Computed values

Ag₃Na₂FrSb₂ (R-3m) | PBEsol | average volume per atom: 29.5 Å3/atom
Y2CuZn4Ga3 (P-4m2), -1% biaxial strain in the (100) plane | r2SCAN+SOC | average volume per atom: 17.3 Å3/atom